Simulation summary

According to HSE06, InAgSb [Fmmm] has a density of electronic states g(E) within roughly 0.2 eV on either side of the Fermi level of 0.352 states/eV per atom.

According to r2SCAN, Al2In2PAs3 [Cm] (on the lattice of Ga2Al2PAs3) (remark: without LO-TO splitting) has a top zone-centre optical mode of 439 cm⁻¹.

At the HSEsol level, HgMgO2 [R-3m] (at 8 GPa) shows a calculated E_gap of 2.8 eV.

According to MACE-MPA-0 (machine-learned potential), Al4In2N3P3 [P3m1] (remark: without LO-TO splitting) has a top zone-centre optical mode of 672 cm⁻¹.

At the r2SCAN level, CdAgRbTe2 [I-4m2] shows a frequency of the lowest Γ-point optical mode (negative values denote imaginary frequencies) of 29.44 cm⁻¹.

According to MS2, CaAu2Ag2 [I4/mmm] (remark: doubtful: it includes the strain energy of another functional's geometry) has a formation energy from the elements of -0.3 eV/atom.

According to HISS, Zr4PtCu [P4/mmm] has a cell volume per atom of 20 Å³/atom.

At the HSE06+D3(BJ) level, Ti2SSe2Te [P3m1] shows a bulk modulus of 46 GPa.

At the PBEsol level, AlRhIrTa [I-4m2] (remark: without LO-TO splitting) shows a top zone-centre optical mode of 316 cm⁻¹.

According to r2SCAN+D3(BJ), K2Na2SiO4 [C2/m] (remark: without LO-TO splitting) has a top zone-centre optical mode of 691 cm⁻¹.

According to r2SCAN, Ba2IrAuN [P4/mmm] has a cell volume per atom of 25 Å³/atom.

According to PBEsol, Bi3Mg4K2Cs2Sb [I4mm] has a calculated E_gap of 0.6 eV.

According to LDA, sodium zinc arsenate [I-4] (+1% uniaxial strain along [100]) has an E_strain of 0.157 meV atom⁻¹ and a uniaxial stress (tension positive) of 0.402 GPa.

At the PBEsol level, AgScSeTe [R-3m] (at 0.5 GPa) shows a frequency of the lowest Γ-point optical mode (negative values denote imaginary frequencies) of 56.77 cm⁻¹.

At the PBEsol level, NiZrSb [P6_3mc] shows a c33 of 162.5 GPa, a c44 of 75.59 GPa, an isotropically averaged Drude plasma energy of 2.602 eV, an ω_p (basal plane) of 1.620 eV, a c-axis Drude plasma frequency of 3.882 eV and a bulk resistivity × MFP, directional mean of 24.32 10⁻¹⁶ Ω m².

According to PET-OMAD-S (machine-learned potential), BiSnCdSb [Cm] has a maximum zone-centre phonon frequency ω_max of the modelled cell of 168.0 cm⁻¹.